According to DFT (r2SCAN), Ti(Co) in hexagonal Co3Si [P63/mmc, #194] (1 in 18) has a lattice parameter along the a axis of 4.941 Å, a lattice constant c of 3.940 Å, an avg. dopant–NN distance (12 neighbors) of 2.494 Å and a change in average atomic volume of 2.456 %. At the DFT (r2SCAN) level, neutral V(Rh) (6-fold site) in monoclinic Ba3Rh7B2 [C2/m, #12] (36-atom cell) shows a mean outward displacement of first-shell atoms from the defect site of 0.061 Å and a maximum host-atom displacement of 0.082 Å. According to rMS-RPBEl, the orthorhombic CaIr2B2(010) surface [Fddd, #70] (6.9 Å film) (remark: doubtful: it includes the strain energy of another functional's geometry) has a surface formation energy of 1.93 J m-2. At the DFT (r2SCAN) level, orthorhombic HfMoO4 [Cmmm, #65] shows a magnetic moment per atom of 0.33 μ_B/atom. According to DFT (LDA), the (010) surface of Sc3Co2Si4 [C2/m] (5.8 Å film) has a WF of 4.11 eV. According to DFT (PBEsol), neutral N(i) in tetragonal La2RuIrP2O2 [P-4m2, #115] (32-atom cell) has a N(E) within ~0.4 eV of EF of 0.143 states/eV per atom. According to DFT (PBEsol), K2Sb2STe2Se [P1] has an E_form of -0.56 eV atom⁻¹. According to r²SCAN+D3(BJ), monoclinic Bi4Se3SCl4 [Pm, #6] has a hole effective mass (harmonic mean over directions) of 1.472 m0. At the PBEsol+DMFT level, tetragonal MoRh3Zn2 [P4/mmm, #123] shows a computed VBM–CBM gap of 0.00 eV. At the DFT (r2SCAN) level, the monoclinic BaN3Cl(010) surface [P21/m, #11] (8.9 Å film) shows a computed VBM–CBM gap of 4.48 eV. According to PET-OMat-S (machine-learned potential), hexagonal BaCaNi4Ge2 [P-6m2, #187] (remark: without LO-TO splitting) has a top zone-centre optical mode of 253 cm-1. According to sX-LDA, rhombohedral KCd4As3 [R-3m, #166] has a N(E) within ~0.4 eV of EF of 0.059 states/eV per atom. According to hybrid DFT (HSE06), the tetragonal Y5RhAu4(110) surface [P4/mmm, #123] (5.0 Å film) has a N(E) within ~0.2 eV of EF of 0.709 states/eV per atom. At the hybrid DFT (HSE06) level, neutral Hg(Te) (site 3 of 4) in monoclinic Hg2ZnSTe2 [Cm, #8] (36-atom cell, from the pure elements) (remark: doubtful: it includes the strain energy of another functional's geometry) shows a ΔEf of 1.56 eV. At the DFT (LDA) level, the (100) surface of AgCd2GaSe4 [I-42m] (6.0 Å film) shows an E_vac − E_CBM of 4.66 eV. At the DFT (PBEsol) level, rhombohedral Fe2CoNi2 [R-3m, #166] shows a transverse elastic wave velocity in the polycrystal of 2.745 km/s and a Debye characteristic temperature from elastic data of 416.2 K.